Calculated properties

Formula, System, Method, Remark, Result
gaseous PH2(vinyl), name: vinylphosphine, PBE0-D3(BJ)//ωB97X-D3(BJ), not checked against measurements, vertical ionization energy 9.63 eV; adiabatic ionization energy 8.53 eV
gaseous Ir(Me-amd)(C2H4)2, "name: (N,N'-dimethylacetamidinato)bis(ethylene)iridium", PBE0-D3(BJ)//ωB97X-D3(BJ), not checked against measurements, vertical ionization energy 6.81 eV; adiabatic ionization energy 6.51 eV; adiabatic electron affinity -0.04 eV; anion vertical detachment energy 1.88 eV
gaseous RuI(CO)4, name: tetracarbonyliodoruthenium, B2GP-PLYP-D3(BJ)//ωB97X-D3(BJ), not checked against measurements, vertical ionization energy 7.70 eV; adiabatic ionization energy 7.51 eV; adiabatic electron affinity 3.09 eV
gaseous Nb(SH), name: (sulfanyl)niobium, B2GP-PLYP-D3(BJ)//ωB97X-D3(BJ), not checked against measurements, vertical ionization energy 6.95 eV; adiabatic ionization energy 6.94 eV
gaseous TeHPh, name: hydrido(phenyl)tellurium, CCSD(T)//ωB97X-D3(BJ), not checked against measurements, vertical ionization energy 8.31 eV; adiabatic ionization energy 7.92 eV
gaseous MoHCl3, name: trichlorohydridomolybdenum, B2GP-PLYP-D3(BJ)//ωB97X-D3(BJ), not checked against measurements, vertical ionization energy 8.89 eV; adiabatic ionization energy 8.75 eV; vertical electron affinity 1.66 eV; adiabatic electron affinity 2.37 eV; anion vertical detachment energy 3.01 eV
gaseous YMeCl2, name: dichloro(methyl)yttrium, ωB97M-V//ωB97X-D3(BJ), not checked against measurements, vertical ionization energy 9.59 eV; adiabatic ionization energy 8.64 eV; vertical electron affinity 0.99 eV; adiabatic electron affinity 1.13 eV; anion vertical detachment energy 1.28 eV
gaseous C2H5, name: ethyl radical, B2GP-PLYP-D3(BJ)//ωB97X-D3(BJ), not checked against measurements, vertical ionization energy 8.50 eV